Relaxed structures from a DFT study of As on Ga's site at the Ga core of the 90° Shockley partial in GaP (F-43m)

They can include metastable forms and reference structures, such as a clean host or a free molecule. Learned potentials proposed many of the starting structures, and made any amorphous part.

The defect in the dipole's cell (AsGa287P288, charge +3, net moment 1 μB), relaxed in r2SCAN:
576
Lattice="18.8726 -18.9398 0.0166 21.1277 18.9398 -0.0294 0 0 15.4207" pbc="T T T"
Ga 21.825 -15.359 0.015
Ga 17.297 -12.216 0.01
P 10.557 -9.862 0.018
P 17.273 -9.852 0.008
Ga 19.502 -9.065 0.008
P 19.544 -6.703 0.009
P 26.159 -6.72 0.003
Ga 28.376 -5.962 0.023
Ga 8.261 -5.898 0.007
Ga 15.1 -5.903 0.004
Ga 21.773 -5.916 0.005
P 21.897 -3.552 0.004
P 28.438 -3.596 0.017
P 15.224 -3.539 0.004
Ga 3.652 -2.763 0.005
Ga 17.498 -2.755 0.008
Ga 24.127 -2.756 -0.004
P 3.327 -0.399 0.021
P 17.814 -0.404 0.017
Ga 7.595 0.444 -0.002
Ga 20.058 0.405 -0.006
P 34.077 2.714 0
P 20.335 2.758 0.002
P 13.82 2.888 0.005
Ga 16.02 3.615 0.007
Ga 22.579 3.561 -0.004
Ga 36.299 3.567 -0.016
P 22.684 5.921 -0.001
P 29.43 5.861 0.031
P 16.077 5.954 0.011
Ga 11.685 6.732 -0.012
Ga 18.287 6.725 0.001
Ga 24.924 6.699 0.002
Ga 31.674 6.681 -0.003
P 11.672 9.061 -0.007
P 18.299 9.076 0.003
P 24.956 9.068 -0.004
Ga 13.884 9.82 0.03
Ga 20.509 9.867 -0.007
Ga 27.19 9.853 0.006
P 20.466 12.229 -0.013
P 27.163 12.23 -0.012
Ga 16.051 12.947 -0.007
Ga 22.679 13.017 -0.017
Ga 18.122 16.15 -0.025
Ga 29.414 3.471 0.086
P 13.853 12.163 0.07
Ga 30.659 -2.894 0.224
Ga 13.404 0.592 0.242
P 31.261 -0.601 0.748
Ga 11.169 0.62 1.294
P 33.328 -0.601 1.637
P 11.766 -3.427 1.806
P 10.566 2.85 1.832
P 16.321 -16.168 1.928
Ga 18.532 -15.364 1.933
P 18.425 -13.008 1.932
P 25.047 -12.981 1.918
Ga 13.908 -12.253 1.937
Ga 20.637 -12.214 1.932
P 13.907 -9.865 1.933
P 20.611 -9.859 1.931
P 27.221 -9.853 1.921
Ga 16.151 -9.068 1.938
Ga 22.826 -9.072 1.93
Ga 29.443 -9.132 1.933
Ga 9.436 -9.04 1.947
P 29.432 -6.802 1.938
P 16.194 -6.695 1.943
P 22.859 -6.716 1.93
P 9.447 -6.637 1.931
Ga 18.443 -5.913 1.938
Ga 25.074 -5.938 1.928
Ga 11.707 -5.828 1.88
P 25.167 -3.578 1.924
P 4.818 -3.541 1.938
P 18.57 -3.549 1.944
Ga 33.75 -2.922 1.931
Ga 20.822 -2.752 1.929
Ga 27.38 -2.824 1.937
Ga 14.124 -2.706 1.913
P 27.705 -0.465 1.867
P 21.14 -0.398 1.912
Ga 23.408 0.404 1.86
Ga 37.758 0.414 1.881
P 4.069 2.77 1.915
P 17.041 2.763 1.936
P 23.697 2.756 1.913
Ga 32.833 3.433 1.929
Ga 25.978 3.519 1.919
Ga 6.231 3.62 1.894
Ga 19.263 3.559 1.932
Ga 12.733 3.697 1.903
P 32.79 5.837 1.917
P 19.361 5.918 1.93
P 26.053 5.894 1.923
P 12.771 6.013 1.931
Ga 14.993 6.729 1.938
Ga 21.583 6.714 1.927
Ga 8.368 6.758 1.884
P 21.613 9.078 1.924
P 28.332 9.061 1.934
Ga 17.195 9.85 1.933
Ga 23.838 9.865 1.922
P 17.152 12.202 1.93
P 23.808 12.234 1.914
Ga 19.349 13.003 1.917
Ga 26.034 13.027 1.918
P 19.237 15.363 1.901
Ga 21.427 16.168 1.896
P 21.124 18.532 1.886
Ga 31.629 -6.053 2.041
Ga 7.047 -2.724 1.963
P 6.718 -0.354 2.021
P 14.6 -0.383 2.003
Ga 4.418 0.421 1.95
Ga 16.819 0.405 1.971
Ga 28.308 6.667 1.962
P 14.99 9.067 1.952
P 30.488 2.653 2.065
P 31.587 -3.716 2.173
Ga 29.857 0.364 2.376
P 11.213 -0.345 3.534
P 36.601 -0.413 3.748
Ga 26.598 0.381 3.747
Ga 34.298 0.388 3.708
P 12.812 -6.634 3.836
Ga 24.119 -2.77 3.848
Ga 10.711 -2.669 3.777
P 3.31 -0.411 3.841
P 24.39 -0.412 3.823
Ga 1.07 0.41 3.828
P 34.049 2.737 3.833
P 13.739 2.779 3.821
P 7.314 2.895 3.836
Ga 22.593 3.556 3.845
Ga 36.293 3.555 3.819
Ga 9.507 3.685 3.768
P 22.695 5.922 3.849
P 9.474 6.01 3.802
Ga 24.936 6.707 3.849
P 24.973 9.083 3.846
P 20.457 12.216 3.844
P 27.212 12.278 3.84
Ga 22.669 13.005 3.839
P 22.553 15.368 3.826
Ga 18.125 16.171 3.82
P 19.647 -16.172 3.857
Ga 21.841 -15.362 3.858
P 15.065 -13.022 3.858
P 21.743 -13.013 3.858
Ga 17.296 -12.225 3.857
Ga 23.942 -12.221 3.856
P 10.556 -9.868 3.87
P 17.276 -9.861 3.859
P 23.91 -9.876 3.858
Ga 19.505 -9.072 3.858
Ga 26.116 -9.104 3.851
Ga 12.789 -9.032 3.853
P 26.117 -6.77 3.857
P 19.547 -6.712 3.86
Ga 28.338 -6.087 3.865
Ga 15.081 -5.878 3.868
Ga 21.774 -5.922 3.858
Ga 8.327 -5.808 3.865
P 28.329 -3.769 3.852
P 21.893 -3.561 3.854
P 34.842 -3.619 3.874
P 15.177 -3.505 3.879
P 8.34 -3.386 3.861
Ga 3.631 -2.775 3.855
Ga 17.474 -2.741 3.869
P 17.819 -0.392 3.92
Ga 13.489 0.417 3.905
Ga 20.083 0.404 3.868
P 27.073 2.712 3.871
P 20.348 2.759 3.854
Ga 15.963 3.555 3.857
P 16.048 5.912 3.864
P 29.424 5.856 3.916
Ga 18.265 6.698 3.857
Ga 31.674 6.672 3.852
Ga 11.683 6.761 3.856
P 11.669 9.088 3.86
P 18.287 9.054 3.856
Ga 13.892 9.811 3.888
Ga 20.498 9.854 3.851
Ga 27.212 9.885 3.854
P 13.871 12.144 3.927
Ga 16.052 12.964 3.864
Ga 7.644 0.594 4.01
Ga 29.398 3.465 3.983
Ga 30.444 -2.922 4.103
P 29.875 -0.615 4.645
Ga 10.066 0.617 5.31
P 27.8 -0.608 5.514
P 33.42 -0.466 5.683
Ga 37.723 0.405 5.689
P 10.528 2.87 5.701
Ga 8.374 6.751 5.742
P 21.119 18.538 5.715
P 16.298 -16.175 5.778
Ga 18.517 -15.373 5.779
P 18.416 -13.015 5.787
P 25.048 -12.98 5.792
Ga 13.942 -12.214 5.786
Ga 20.63 -12.221 5.785
P 20.604 -9.865 5.788
P 27.223 -9.854 5.779
P 13.923 -9.839 5.777
Ga 16.164 -9.06 5.784
Ga 22.82 -9.082 5.787
Ga 29.439 -9.11 5.805
Ga 9.436 -9.044 5.798
P 29.432 -6.778 5.813
P 16.206 -6.694 5.782
P 22.847 -6.728 5.789
P 9.445 -6.642 5.794
Ga 25.062 -5.964 5.787
Ga 18.451 -5.913 5.786
Ga 11.702 -5.831 5.78
P 4.803 -3.561 5.775
P 18.58 -3.553 5.784
P 25.133 -3.612 5.785
P 11.752 -3.429 5.774
Ga 27.342 -2.916 5.763
Ga 20.829 -2.756 5.783
Ga 33.732 -2.831 5.786
Ga 7.026 -2.744 5.771
Ga 14.081 -2.683 5.824
P 6.54 -0.4 5.841
P 21.148 -0.403 5.79
Ga 4.317 0.424 5.774
Ga 16.679 0.41 5.835
Ga 23.383 0.414 5.769
P 4.069 2.778 5.768
P 17.023 2.759 5.788
P 23.68 2.765 5.78
Ga 19.257 3.549 5.779
Ga 25.945 3.547 5.774
Ga 32.917 3.541 5.8
Ga 6.24 3.622 5.784
Ga 12.757 3.605 5.763
P 12.758 5.948 5.771
P 19.358 5.912 5.783
P 26.042 5.913 5.784
P 32.84 5.909 5.777
Ga 14.975 6.706 5.794
Ga 21.583 6.705 5.776
Ga 28.294 6.691 5.818
P 14.983 9.049 5.812
P 21.612 9.07 5.777
P 28.327 9.076 5.79
Ga 17.192 9.833 5.784
Ga 23.838 9.855 5.773
P 17.156 12.183 5.781
P 23.803 12.223 5.765
Ga 19.347 13.006 5.769
Ga 26.028 13.011 5.762
P 19.234 15.37 5.753
Ga 21.426 16.173 5.75
Ga 31.638 -6.042 5.866
P 31.605 -3.702 5.949
P 14.364 -0.326 5.941
P 30.684 2.701 5.924
Ga 31.283 0.407 6.227
P 9.774 -0.396 7.442
Ga 10.416 -2.709 7.626
P 24.543 -0.41 7.634
P 36.738 -0.422 7.647
Ga 26.849 0.386 7.583
Ga 34.531 0.373 7.564
Ga 9.495 3.67 7.644
P 19.634 -16.172 7.708
Ga 21.824 -15.359 7.699
P 15.068 -13.011 7.716
P 21.745 -13.007 7.712
Ga 17.297 -12.216 7.716
Ga 23.944 -12.202 7.713
P 10.557 -9.862 7.727
P 17.273 -9.852 7.716
P 23.926 -9.853 7.717
Ga 12.798 -9.054 7.709
Ga 19.502 -9.065 7.715
Ga 26.137 -9.072 7.707
P 12.838 -6.67 7.689
P 19.543 -6.703 7.718
P 26.159 -6.721 7.716
Ga 28.376 -5.962 7.734
Ga 8.262 -5.9 7.724
Ga 15.1 -5.903 7.711
Ga 21.773 -5.916 7.715
P 21.897 -3.552 7.714
P 28.438 -3.597 7.728
P 34.833 -3.646 7.7
P 8.18 -3.524 7.719
P 15.224 -3.539 7.706
Ga 3.653 -2.767 7.708
Ga 17.499 -2.755 7.714
Ga 24.127 -2.756 7.706
P 3.32 -0.403 7.727
P 17.819 -0.404 7.717
Ga 1.046 0.408 7.696
Ga 20.06 0.405 7.699
P 27.11 2.732 7.676
P 34.077 2.714 7.709
P 7.344 2.788 7.691
P 20.336 2.759 7.71
P 13.822 2.889 7.714
Ga 16.021 3.616 7.718
Ga 22.579 3.561 7.706
Ga 36.299 3.567 7.691
P 22.684 5.921 7.709
P 29.43 5.861 7.741
P 9.467 5.992 7.667
P 16.078 5.954 7.722
Ga 11.684 6.731 7.696
Ga 18.287 6.725 7.712
Ga 24.924 6.699 7.712
Ga 31.674 6.682 7.707
P 11.672 9.06 7.704
P 18.299 9.076 7.715
P 24.955 9.068 7.707
Ga 13.883 9.82 7.74
Ga 20.509 9.867 7.704
Ga 27.19 9.852 7.717
P 20.466 12.229 7.698
P 27.163 12.229 7.699
Ga 16.051 12.947 7.703
Ga 22.679 13.016 7.693
P 22.567 15.381 7.681
Ga 18.122 16.15 7.683
Ga 7.602 0.433 7.76
Ga 29.414 3.471 7.797
P 13.853 12.163 7.78
Ga 30.659 -2.894 7.935
Ga 13.413 0.593 7.948
P 31.262 -0.601 8.457
Ga 11.184 0.618 9.002
P 33.329 -0.601 9.346
P 11.777 -3.43 9.509
P 10.571 2.845 9.531
P 16.318 -16.168 9.637
Ga 18.528 -15.361 9.638
P 18.422 -13.007 9.64
P 25.048 -13.003 9.64
Ga 13.908 -12.253 9.646
Ga 20.632 -12.211 9.636
P 13.907 -9.865 9.641
P 20.609 -9.857 9.64
P 27.218 -9.862 9.633
Ga 16.151 -9.068 9.646
Ga 22.824 -9.07 9.641
Ga 29.44 -9.137 9.643
P 29.431 -6.806 9.649
P 22.857 -6.715 9.641
P 9.453 -6.64 9.643
Ga 18.443 -5.913 9.647
Ga 25.073 -5.937 9.639
Ga 11.712 -5.83 9.59
P 25.166 -3.577 9.635
Ga 33.749 -2.924 9.641
Ga 20.821 -2.75 9.638
Ga 27.38 -2.824 9.648
Ga 14.137 -2.708 9.619
P 27.704 -0.465 9.578
P 21.139 -0.397 9.62
Ga 23.407 0.405 9.569
Ga 37.748 0.414 9.588
P 4.04 2.786 9.625
P 17.046 2.763 9.645
P 23.697 2.757 9.623
Ga 32.833 3.432 9.638
Ga 25.978 3.519 9.629
Ga 6.209 3.595 9.57
Ga 19.266 3.56 9.642
Ga 12.74 3.695 9.614
P 32.791 5.836 9.626
P 19.364 5.919 9.64
P 26.054 5.894 9.634
P 12.771 6.01 9.64
Ga 8.367 6.747 9.591
Ga 14.993 6.728 9.649
Ga 21.585 6.716 9.637
P 21.615 9.08 9.634
P 28.334 9.061 9.645
Ga 17.194 9.849 9.643
Ga 23.841 9.868 9.632
P 17.15 12.2 9.641
P 23.811 12.24 9.625
Ga 19.347 13.002 9.627
Ga 26.038 13.032 9.627
P 19.233 15.362 9.612
Ga 21.423 16.168 9.605
P 21.11 18.531 9.59
Ga 9.439 -9.044 9.659
P 16.194 -6.694 9.651
P 4.82 -3.528 9.65
P 18.57 -3.548 9.652
Ga 7.061 -2.743 9.694
P 14.629 -0.388 9.698
Ga 4.336 0.445 9.675
Ga 16.837 0.403 9.674
Ga 28.309 6.667 9.673
P 14.988 9.065 9.663
Ga 31.627 -6.055 9.751
P 6.639 -0.339 9.787
P 30.488 2.653 9.775
P 31.586 -3.718 9.883
Ga 29.857 0.363 10.086
P 11.284 -0.357 11.239
Ga 34.295 0.387 11.418
P 12.816 -6.637 11.545
Ga 10.755 -2.671 11.488
P 24.388 -0.411 11.533
P 36.597 -0.414 11.459
Ga 1.032 0.413 11.539
Ga 26.597 0.382 11.457
P 34.048 2.736 11.543
P 13.749 2.772 11.529
Ga 9.508 3.65 11.459
Ga 36.293 3.555 11.529
P 9.459 5.98 11.514
Ga 22.668 13.005 11.549
P 22.548 15.368 11.536
Ga 18.121 16.169 11.531
P 19.634 -16.169 11.567
Ga 21.819 -15.345 11.57
P 15.064 -13.022 11.569
P 21.733 -13.002 11.568
Ga 17.294 -12.224 11.568
Ga 23.935 -12.222 11.564
P 10.558 -9.871 11.58
P 17.275 -9.861 11.569
P 23.909 -9.877 11.567
Ga 19.503 -9.071 11.569
Ga 26.114 -9.107 11.561
Ga 12.792 -9.035 11.563
P 26.117 -6.772 11.568
P 19.545 -6.71 11.57
Ga 28.337 -6.088 11.575
Ga 15.084 -5.879 11.578
Ga 21.772 -5.919 11.567
Ga 8.335 -5.815 11.576
P 28.328 -3.77 11.563
P 21.891 -3.558 11.565
P 34.839 -3.622 11.585
P 15.182 -3.506 11.59
P 8.369 -3.378 11.573
Ga 3.622 -2.774 11.566
Ga 24.117 -2.768 11.559
Ga 17.478 -2.74 11.58
P 3.261 -0.413 11.556
P 17.824 -0.392 11.632
Ga 13.539 0.402 11.603
Ga 20.086 0.404 11.58
P 27.073 2.712 11.582
P 20.351 2.76 11.565
P 7.285 2.857 11.556
Ga 15.97 3.555 11.566
Ga 22.594 3.557 11.555
P 16.05 5.911 11.574
P 22.697 5.923 11.559
P 29.425 5.855 11.626
Ga 11.675 6.745 11.563
Ga 18.267 6.698 11.567
Ga 24.937 6.709 11.559
Ga 31.675 6.669 11.563
P 11.661 9.075 11.57
P 18.288 9.054 11.566
P 24.975 9.087 11.556
Ga 13.886 9.803 11.597
Ga 20.499 9.854 11.562
Ga 27.215 9.887 11.565
P 13.867 12.138 11.637
P 20.457 12.216 11.555
P 27.216 12.285 11.551
Ga 16.048 12.96 11.574
As 7.744 0.56 11.702
Ga 29.399 3.464 11.694
Ga 30.443 -2.923 11.813
P 29.875 -0.616 12.356
Ga 10.323 0.609 13.086
P 27.8 -0.608 13.224
P 33.421 -0.467 13.396
Ga 37.714 0.404 13.404
P 10.529 2.885 13.414
P 21.107 18.538 13.434
P 16.295 -16.175 13.49
Ga 18.513 -15.371 13.496
P 18.412 -13.013 13.499
P 25.046 -12.99 13.492
Ga 13.942 -12.215 13.498
Ga 20.625 -12.218 13.501
P 20.602 -9.863 13.5
P 27.221 -9.86 13.487
P 13.924 -9.84 13.489
Ga 16.165 -9.06 13.496
Ga 22.817 -9.079 13.495
Ga 29.437 -9.114 13.515
Ga 9.438 -9.048 13.507
P 29.43 -6.781 13.522
P 16.206 -6.694 13.494
P 22.845 -6.726 13.497
P 9.45 -6.645 13.505
Ga 25.061 -5.963 13.496
Ga 18.451 -5.913 13.498
Ga 11.709 -5.84 13.49
P 18.579 -3.552 13.497
P 25.132 -3.611 13.495
P 4.808 -3.542 13.485
P 11.767 -3.438 13.489
Ga 27.342 -2.916 13.473
Ga 20.828 -2.754 13.495
Ga 33.731 -2.832 13.497
Ga 7.039 -2.74 13.46
Ga 14.094 -2.684 13.537
P 6.493 -0.35 13.464
P 21.146 -0.402 13.504
Ga 4.258 0.445 13.473
Ga 23.381 0.415 13.481
P 4.042 2.792 13.48
P 17.027 2.76 13.499
P 23.68 2.766 13.491
Ga 25.945 3.547 13.484
Ga 32.917 3.54 13.511
Ga 6.212 3.612 13.527
Ga 12.776 3.61 13.467
Ga 19.26 3.55 13.49
P 12.758 5.949 13.481
P 19.361 5.913 13.493
P 26.043 5.913 13.494
P 32.84 5.908 13.488
Ga 8.372 6.743 13.454
Ga 14.978 6.706 13.503
Ga 21.585 6.708 13.487
Ga 28.295 6.691 13.528
P 14.982 9.048 13.521
P 21.615 9.073 13.487
P 28.328 9.076 13.5
Ga 17.191 9.832 13.494
Ga 23.841 9.86 13.484
P 17.155 12.182 13.491
P 23.808 12.231 13.475
Ga 19.346 13.005 13.48
Ga 26.034 13.021 13.474
P 19.231 15.369 13.463
Ga 21.422 16.174 13.462
Ga 31.637 -6.044 13.576
Ga 16.688 0.411 13.551
P 30.684 2.701 13.634
P 31.604 -3.704 13.659
P 14.377 -0.327 13.658
Ga 31.283 0.406 13.938
P 9.776 -0.405 15.117
Ga 10.421 -2.725 15.332
P 24.543 -0.41 15.345
Ga 26.85 0.386 15.294
Ga 34.531 0.373 15.278
P 19.635 -16.173 15.422
P 15.068 -13.01 15.429
P 21.745 -13.006 15.425
Ga 23.942 -12.197 15.421
P 23.925 -9.85 15.42
Ga 12.798 -9.055 15.421
Ga 26.137 -9.07 15.416
P 12.839 -6.672 15.403
P 34.833 -3.646 15.411
P 8.178 -3.52 15.419
P 36.738 -0.422 15.364
Ga 1.053 0.407 15.409
P 27.11 2.732 15.386
P 7.34 2.798 15.406
Ga 9.492 3.672 15.371
P 9.467 5.994 15.378
P 22.568 15.381 15.389
